Simulation summary

We ran r2SCAN+U on NiBO3 (space group R-3) and found that its rigidity modulus is 106 GPa and its Young's modulus of elasticity is 265 GPa.

We ran r2SCAN+rVV10 on LiThSnP3 (space group P-3m1) and found that its rigidity modulus is 25 GPa and its Young's modulus of elasticity is 63 GPa.

When V12Re3Ru (space group Pm-3m) is calculated with DFT-r2SCAN, the rigidity modulus is 72 GPa and the Young's modulus of elasticity is 197 GPa.

When YbHf7O6N6 (space group Pa-3) is calculated with DFT-r2SCAN, the rigidity modulus is 97 GPa and the Young's modulus of elasticity is 254 GPa.

When BaZn2(AsO4)2 (space group R-3) is calculated with DFT-r2SCAN, the rigidity modulus is 39 GPa and the Young's modulus of elasticity is 98 GPa.

When CsLu2CuTeSe3 (space group Cmcm) is calculated with r2SCAN+rVV10, the rigidity modulus is 25 GPa and the Young's modulus of elasticity is 65 GPa.

When CsHf2Zr2N5 (space group P-3m1) is calculated with r2SCAN+rVV10, the rigidity modulus is 59 GPa and the Young's modulus of elasticity is 159 GPa.

We ran r2SCAN+rVV10 on CuGaSiTe2Se2 (space group C2) and found that its rigidity modulus is 25 GPa and its Young's modulus of elasticity is 64 GPa.

We ran DFT-r2SCAN on Ti13N16 (space group I-43m) and found that its rigidity modulus is 148 GPa and its Young's modulus of elasticity is 370 GPa.

When RbSc2Hf5N8 (space group P-3m1) is calculated with DFT-r2SCAN, the rigidity modulus is 119 GPa and the Young's modulus of elasticity is 294 GPa.

When Al24SnGe4TcO48 (space group C2) is calculated with DFT-r2SCAN, the rigidity modulus is 104 GPa and the Young's modulus of elasticity is 264 GPa.

We ran DFT-r2SCAN on CaSb2O4 (space group P42/mbc) and found that its rigidity modulus is 14.6 GPa and its Young's modulus of elasticity is 39.1 GPa.

When Cu2MgSiTe4 (space group Pmn21) is calculated with r2SCAN+rVV10, the rigidity modulus is 20 GPa and the Young's modulus of elasticity is 50 GPa.

When MoO3-II (space group P21/m) is calculated with DFT-PBEsol, the rigidity modulus is 24 GPa and the Young's modulus of elasticity is 57 GPa.

We ran r2SCAN+U on palmierite-type Sr3V2O8 and found that its rigidity modulus is 39 GPa and its Young's modulus of elasticity is 102 GPa.

We ran DFT-r2SCAN on K8Zn4Ge4O15(O2) (space group P21) and found that its rigidity modulus is 28 GPa and its Young's modulus of elasticity is 73 GPa.

We ran r2SCAN+rVV10 on CdZn3Ga4Sb4Te4 (space group R3m) and found that its rigidity modulus is 27 GPa and its Young's modulus of elasticity is 69 GPa.

Experiment gives Ni31Si12 (P321) a Young's modulus of 177 GPa (average for polycrystalline thin film). When Ni31Si12 (space group P321) is calculated with DFT-r2SCAN, the rigidity modulus is 76 GPa and the Young's modulus of elasticity is 204 GPa.

When BaMgGa (space group P4/nmm) is calculated with DFT-r2SCAN, the rigidity modulus is 17 GPa and the Young's modulus of elasticity is 42 GPa.

We ran DFT-r2SCAN on HfZr2WC4 (space group P63/mmc) and found that its rigidity modulus is 197 GPa and its Young's modulus of elasticity is 476 GPa.

When CaCrB4 (space group Cmmm) is calculated with DFT-r2SCAN, the rigidity modulus is 172 GPa and the Young's modulus of elasticity is 382 GPa.

We ran DFT-r2SCAN on KLiMgTe2 (space group P21/c) and found that its rigidity modulus is 15 GPa and its Young's modulus of elasticity is 36 GPa.

When CuAl2O4 (space group I41/amd) is calculated with r2SCAN+U, the rigidity modulus is 94 GPa and the Young's modulus of elasticity is 245 GPa.

When ScRh2Si2 (space group I4/mmm) is calculated with DFT-r2SCAN, the rigidity modulus is 88 GPa and the Young's modulus of elasticity is 227 GPa.

When Pb2HfO6 (space group P21/c) is calculated with r2SCAN+rVV10, the rigidity modulus is 56 GPa and the Young's modulus of elasticity is 146 GPa.

When TiV9O25 (space group P-1) is calculated with r2SCAN+U, the rigidity modulus is 31 GPa and the Young's modulus of elasticity is 71 GPa.

When K2(SH)(SeH) (space group Pm) is calculated with r2SCAN+rVV10, the rigidity modulus is 7 GPa and the Young's modulus of elasticity is 19 GPa.

When Cu3S2 (space group P-421m) is calculated with DFT-r2SCAN, the rigidity modulus is 31 GPa and the Young's modulus of elasticity is 84 GPa.

We ran DFT-r2SCAN on Al2TiV3O8 (space group R-3m) and found that its rigidity modulus is 90 GPa and its Young's modulus of elasticity is 237 GPa.

We ran DFT-r2SCAN on Ti3SiN2 (space group P63/mmc) and found that its rigidity modulus is 138 GPa and its Young's modulus of elasticity is 342 GPa.

We ran r2SCAN+U+rVV10 on PdV2O6 (space group P-1) and found that its rigidity modulus is 56 GPa and its Young's modulus of elasticity is 145 GPa.

We ran DFT-PBEsol on Hf3AgB4Bi2 (space group P-6m2) and found that its rigidity modulus is 31 GPa and its Young's modulus of elasticity is 85 GPa.